| crystal | symmetry | functional | result |
|---|---|---|---|
| orthorhombic Zn2Y5Te2 | Cmcm | r2SCAN+rVV10 | average Bader charge of Y 1.34 e; average Bader charge of Zn -1.67 e; average Bader charge of Te -1.69 e |
| monoclinic Ti2K3Br9 | P2_1 | r2SCAN+U+rVV10 | energy above hull (E_hull) 0.0 meV atom⁻¹; mass density 3.59 g/cm³ |
| rhombohedral UCm6O12 | R-3 | HSE06 | theoretical minimum vertical gap between the valence and conduction bands 2.66 eV |
| monoclinic La2PbCl8 | C2/m | r2SCAN shifted to the HSE06 gap with spin–orbit coupling | E_onset (direct absorption, α = 1/μm) 4.32 eV; theoretical absorption onset energy minus bandgap 0.35 eV; E_onset (direct absorption, α = 10/μm) 4.51 eV; direct absorption coefficient at 589 nm 0.00 per μm; maximum theoretical PV efficiency for a 0.5-micrometer-thick absorber (direct absorption only) 0.0 % |